Calculated properties

formula, symmetry, system, theory, remark, result, observed
FLiRb₂Te, P4/mmm, -, DFT (LDA), -, calculated E_g (direct) 0.697 eV, -
ringwoodite (magnesium orthosilicate), -, -, M06-SX, -, calculated E_g (direct) 7.719 eV, "Mg2SiO4 (forsterite, Pnma): band gap 8.7 eV (300 K, normal-incidence specular reflectance)"
Ge₂HfO₈Pb, Pmmm, -, evGW0@r2SCAN, -, calculated E_g (direct) 1.968 eV, -
Ge₃PbSi₃Sn, Pm, "ε_biax = +1.6% in the (001) plane, all other strains zero", DFT-HSE06, -, calculated E_g (direct) 0.175 eV, -
CdK₂S₄Sn, I4̄2m, +1.5% isotropic strain within the (110) plane, TASK, -, calculated E_g (direct) 3.525 eV, -
fluorine, Fmmm, under 1 GPa pressure, HSE06+D3, doubtful: two programs disagree under rVV10, calculated E_g (direct) 5.807 eV, -
O₃SeSnSr₂, Ama2, -, DFT-PBEsol, -, calculated E_g (direct) 1.967 eV, -
Al₂GaP₂Sb, I4̄m2, +2% isotropic strain within the (001) plane, DD-r2SCANH, -, calculated E_g (direct) 1.729 eV, -
NaCl-type gallium(III) nitride, -, +2% [001] uniaxial strain, BEEF-vdW, -, calculated E_g (direct) 2.049 eV, "unstrained GaN (2H, P63mc): band gap 3.39 eV (direct)"
Be₂SeTe, I4̄2d, +0.75% isotropic strain within the (100) plane, PBEsol+D3(BJ), -, calculated E_g (direct) 3.584 eV, -
RbS₂Y, P6₃/mmc, +0.75% isotropic strain within the (101̄0) plane, DFT-HSE06, -, calculated E_g (direct) 4.054 eV; strain energy 0.876 meV per atom; ⟨σ_∥⟩ (tension positive) 0.677 GPa, -
HfO₆Pb₂Sn, Imm2, same cell size and shape as Pb₂HfTiO₆, DFT-HSE06, -, calculated E_g (direct) 3.018 eV, -
BGa₂InPSb₃, Cm, -1% isotropic strain within the (010) plane, CAM-B3LYP, -, calculated E_g (direct) 2.180 eV; strain energy 2.657 meV per atom; ⟨σ_∥⟩ (tension positive) -1.729 GPa, -
KLi₂Sb, Fm3̄m, -, GW (G0W0 from PBE), -, calculated E_g (direct) 2.682 eV, -
cadmium selenate, Pmn2₁, same cell size and shape as MgSeO₄, r2SCAN+rVV10, -, calculated E_g (direct) 2.987 eV, -
Ga₄NP₃, Pmm2, -, DFT-HSE06, -, calculated E_g (direct) 0.728 eV, -
Al3PAs2, Imm2, "+3% biaxial strain in the (001) plane, other dimensions held", TASK, -, calculated E_g (direct) 2.672 eV, -
alpha-silver gallium oxide, -, -, HLE17, -, calculated E_g (direct) 2.426 eV, "AgGaO2 (β, cristobalite structure, Pna21): band gap 2.18 eV"
F₂Mn₂OSr₂Te₂, I4/mmm, -1.5% [110] uniaxial strain, DFT-HSE06, -, calculated E_g (direct) 2.715 eV; maximum atom-resolved spin moment 4.250 μB; strain energy 1.424 meV per atom; stress along the uniaxial loading direction (positive for tension) -1.500 GPa, -
BiIn₂O₆Sb, Pmn2₁, +1% [001] uniaxial strain, DD-RSH-CAM+SOC, -, calculated E_g (direct) 3.524 eV, -
AgCaNaS₄Sn, I4̄, -, vdW-DF3-opt2, -, calculated E_g (direct) 1.449 eV, -
CsGeI₆Sb, P312, under 3 GPa pressure, DFT-PBEsol, -, calculated E_g (direct) 1.892 eV, -
tellurium, R3̄, under 0.5 GPa pressure, DFT-PBEsol, -, calculated E_g (direct) 0.750 eV, Te (P3121) at ambient pressure: band gap 0.33 eV (298 K)
SSe₂Sr₃, P3̄m1, -, DFT-HSE06, -, calculated E_g (direct) 3.751 eV, -